DFT results

compound & method & remark & formation energy of substitutional Mo on the Nb site (referenced to the elemental solids) [eV] & segregation energy ΔE$_{seg}$ referenced to a like site 4.1 Å beneath the surface (negative values favour this site) [eV] \\
\hline
Mo in place of one Nb atom 1.2 Å below the Si-terminated NbSi2(10-12) surface & r2SCAN+rVV10 on rescaled rev-vdW-DF2 geometries & the same calculation in rev-vdW-DF2 missed its lab check on pure metals & 0.36 & 0.00 \\